DFT results

ωB97X-V gives the gas-phase protolysis Mo(CH3O)2F4 + CH3OH → Mo(CH3O)3F3 + HF a Mo-O distance (new bond in the first product) of 1.82 Å, a Mo-O Mayer bond order (new bond in the first product) of 1.08 and a Hirshfeld charge on the Mo in the first product of 1.02 e.